Calculations on Ca2ZnSn [P2_1/m] with r2SCAN meta-GGA yield a ΔE_f of -0.6 eV/atom.
Calculations on Ru3Ir5 [I-4m2] with r2SCAN meta-GGA yield a ΔE_f of 0.0 eV/atom.